Mg$_{2}$SnBi in P1, #1 / r²SCAN+rVV10 / mean Bader charge (Mg) 1.51 e / mean Bader charge (Sn) -1.11 e / mean Bader charge (Bi) -1.90 e
HoSI in Pmmn, #59 / r²SCAN+rVV10 / elastic constant (C44) 9.6 GPa / elastic constant (C55) 12.9 GPa / elastic constant (C66) 22.8 GPa
C14H12BBrF4O2 in P-1 / r²SCAN+rVV10 / electron density of states mass 11 m_e / effective density of conduction states at 300 K 9.8e+20 per cm³ / distance to the next conduction band 0.00 eV / hole mass 9.5 m_e / hole density of states mass 9.1 m_e / effective density of valence states at 300 K 6.9e+20 per cm³
Pd$_{5}$P$_{2}$ in C2/c, #15 / r²SCAN / mean Bader charge (Pd) -0.01 e / mean Bader charge (P) 0.02 e
BaMnGe2Cl8 in P-1 / r²SCAN+U+rVV10 shifted to the HSE06 gap / refractive index at 589 nm (at 7° from c) 1.94 / refractive index at 589 nm (at 31° from a) 1.97 / refractive index at 589 nm (at 45° from b) 2.01
Sc4In5Ga2 in P2/m / r²SCAN / bulk modulus 73 GPa
Tl2Cu(SeO3)2 in C2/m / HSE / sizes of the largest moments within atomic spheres (Cu) 0.72 μB
Hf$_{2}$NiPdCu$_{2}$In$_{2}$ in P$\bar{4}$m2, #115 / r²SCAN / mean Bader basin volume (Hf) 14.0 Å³ / mean Bader basin volume (Ni) 16.0 Å³ / mean Bader basin volume (Pd) 19.8 Å³ / mean Bader basin volume (Cu) 15.0 Å³ / mean Bader basin volume (In) 17.8 Å³